Simulation summary

Q: What does DFT (PBEsol) give for a Nb substitutional on Ta in WTaGe in P31m (1 in 9)?
A: The density of states within about 0.4 eV of the Fermi level is 0.411 states/eV per atom.

Q: What does HSE06 hybrid DFT give for a Pb substitutional on Ir in tetragonal IrV (1 in 16)?
A: The density of states within about 0.4 eV of the Fermi level is 0.555 states/eV per atom.

Q: What does DFT-LDA give for neutral antisite Ru on the Rh sublattice (next to 12 Rh) in Rh$_7$Ru in Fm$\bar{3}$m (32-atom cell)?
A: The density of states within about 0.4 eV of the Fermi level is 1.288 states/eV per atom.

Task: estimate the HSE06 hybrid DFT result for Zr substituting for Ta (site 1 of 2) in MnTa2S4Se2 in P3m1 (1 in 8) (remark: not the ground state).
Answer: density of states within about 0.4 eV of the Fermi level 0.263 states/eV per atom, spin polarisation near the Fermi level 18.30 %, net spin moment of the cell 15.93 μB and largest spin moment on one atom 3.765 μB

Task: estimate the HSEsol result for a Ti substitutional on Zr in MnV$_3$Zr$_2$ in R$\bar{3}$m (1 in 8).
Answer: density of states within about 0.4 eV of the Fermi level 0.786 states/eV per atom

Task: estimate the HSE06 hybrid DFT result for NiCaAsN in P4/nmm.
Answer: density of states within about 0.4 eV of the Fermi level 0.294 states/eV per atom

Q: What does r2SCAN meta-GGA give for ZnIr$_4$Ca$_2$P$_3$ in P$\bar{4}$m2?
A: The density of states within about 0.4 eV of the Fermi level is 0.369 states/eV per atom.

Task: estimate the DFT (PBEsol) result for a neutral missing Cd atom in CdLi$_2$Ge in Fm$\bar{3}$m (32-atom cell).
Answer: density of states within about 0.4 eV of the Fermi level 0.325 states/eV per atom

Task: estimate the HSE06 hybrid DFT result for Nb$_2$Ba$_3$NaO$_9$ in P$\bar{3}$m1.
Answer: density of states within about 0.4 eV of the Fermi level 0.504 states/eV per atom

Q: What does r2SCAN meta-GGA give for BiLa$_6$Sb$_3$Te$_2$ in P$\bar{1}$?
A: The density of states within about 0.4 eV of the Fermi level is 0.378 states/eV per atom.

Q: What does DFT (PBEsol) give for Sr substituting for Ba in Ba2Au4AlGe3 in P-4m2 (12.5% Sr)?
A: The density of states within about 0.4 eV of the Fermi level is 0.436 states/eV per atom.

Task: estimate the DFT (PBEsol) result for Fe$_4$MnSc in F$\bar{4}$3m.
Answer: density of states within about 0.4 eV of the Fermi level 1.051 states/eV per atom, spin polarisation near the Fermi level 29.79 % and largest spin moment on one atom 3.224 μB

Task: estimate the DFT (PBEsol) result for a W substitutional on Nb in Mo$_4$Nb$_3$ in R$\bar{3}$ (1 in 12).
Answer: density of states within about 0.4 eV of the Fermi level 0.585 states/eV per atom

Task: estimate the DFT (PBEsol) result for Pd substituting for Pt in Y4PtIn3 in P4/mmm (1 in 4).
Answer: density of states within about 0.4 eV of the Fermi level 0.635 states/eV per atom

Q: What does AM05 give for In5N3P2 in Cm?
A: The density of states within about 0.4 eV of the Fermi level is 0.086 states/eV per atom.

Q: What does HSE06 hybrid DFT give for a Pb substitutional on In in In$_2$AuNi$_2$ in P4/mbm (1 in 12)?
A: The density of states within about 0.4 eV of the Fermi level is 0.325 states/eV per atom.